Computed values

## α-cristobalite SiO2(101) with 4.9 single silanols per nm², band of the Si-O stretch of O bonded to La and Si (the higher in wavenumber of 2 such; one mode per cell) at the reacting site before the step La-O-H* + HfCl4 → La-O-HfCl3* + HCl (earlier: LaCp3 binds at O-H and loses Cp as CpH, then H2O replaces the grafted group's Cp with OH, releasing CpH (twice)), 1.6 nm² cell
GGA-PBEsol results
remark: not checked against measurements; other bonds also changed, which the equation doesn't show; rough, from few k-points
per-cell infrared absorption intensity summed over x and y in the surface plane: 110 km/mol